DFT results

| Compound | System | Functional | Remark | Reaction energy for chemisorption from the gas, with reaction at the surface (negative = exothermic) [eV] |
|---|---|---|---|---|
| BF3 on an amorphous SiO2 film surface with [OH] = 4.1 nm⁻² | coverage 0.69 per nm², reacted: split into BF2 (on O) and F (on Si), 1 B-F bond opened | RPBE-D3//r2SCAN+rVV10 | the same calculation in r2SCAN+rVV10 missed its lab check; one small patch, and a learned potential made the glass; the surface is metastable, as it has a lower form; other products may be lower | -1.18 |